| Crystal | Symmetry | Functional | Result |
|---|---|---|---|
| Mn3Si2Se6 | P-31c | r2SCAN meta-GGA | ΘCW -265 K |
| MgYLa2C | P4/mmm | r2SCAN meta-GGA | interband contribution to ε2 at 0.5 eV 44; interband contribution to ε2 at 0.75 eV 34; interband contribution to ε2 at 1 eV 22; interband contribution to ε2 at 1.25 eV 14; interband contribution to ε2 at 1.5 eV 12; interband contribution to ε2 at 2 eV 17 |
| Pd2SrBaP2 | P-3m1 | r2SCAN meta-GGA | interband contribution to ε2 at 0.5 eV 0.57; interband contribution to ε2 at 0.75 eV 7.3; interband contribution to ε2 at 1 eV 22; interband contribution to ε2 at 1.25 eV 10; interband contribution to ε2 at 1.5 eV 6.5; interband contribution to ε2 at 2 eV 5.2 |
| Ga3AuPd4Sr2 | P-4m2 | r2SCAN meta-GGA | n(Pd 4d) per atom summed over filled states 9.4; DOS-weighted average of E − EF over occupied Pd 4d states -3.20 eV; n(Au 5d) per atom summed over filled states 9.7; DOS-weighted average of E − EF over occupied Au 5d states -4.48 eV; n(Ga 4s) per atom summed over filled states 1.4; DOS-weighted average of E − EF over occupied Ga 4s states -6.47 eV |
| Ce8C4O3 | C2/m | r2SCAN meta-GGA | maximum ρλ over the transport axes 21.9 ×10⁻¹⁶ Ω m²; spin polarization P of the electric current -66 % |
| Al2Pt2Ti | Pmmn | r2SCAN meta-GGA | ε1 at 633 nm 2.3; ε2 at 633 nm 20 |
| Na2Li2B2O5 | Cmcm | r2SCAN meta-GGA | slope of Eg versus pressure 80.8 meV/GPa; calculated band gap volume deformation potential -5.68 eV; calculated volume deformation potential of the minimum direct band gap -5.68 eV; hydrostatic bulk modulus 70.4 GPa |
| MgSi | P21/m | r2SCAN meta-GGA | principal component of the electric field gradient at the magnesium site -1.10 ×10²¹ V/m²; quadrupole asymmetry parameter for magnesium 0.12; magnitude of the Mg quadrupole coupling constant 5.28 MHz; maximum magnesium nuclear quadrupole resonance (NQR) frequency 1.58 MHz; principal component of the electric field gradient at the silicon site -1.43 ×10²¹ V/m²; quadrupole asymmetry parameter for silicon 0.94 |